First-principles data

formula & symmetry & case & method & remark & isotropic ¹⁹³Ir hyperfine coupling a [MHz] \\
\hline
bixbyite indium(III) oxide & - & substitutional Ir impurity at the In site (IrIn), charge +1, spin 1/2, on the In site with 6 O at a mean 2.18 Å, about Ci symmetry, nucleus: Ir with 6 O at 2.00 to 2.06 Å, part of the defect and with the most spin & DD-PBE0 on HSE06 geometries & transition-metal guests' couplings missed their lab check; much of the isotropic part may be the PAW potential's error; the PAW potential made test molecules' isotropic parts too large; the orbital term is left out, and may be large; the isotropic part lacks core polarization & -79.7 \\
zinc-blende GaAs & F-43m & interstitial Ir, charge +2, spin 1/2, about Cs symmetry, nucleus: Ir with 4 As at 2.42 to 2.46 Å and 1 Ga at 2.43 Å, part of the defect and with the most spin & PBEsol on HSE06 geometries & transition-metal guests' couplings missed their lab check; much of the isotropic part may be the PAW potential's error; the PAW potential made test molecules' isotropic parts too large; the orbital term is left out, and may be large; the isotropic part lacks core polarization & -9.98 \\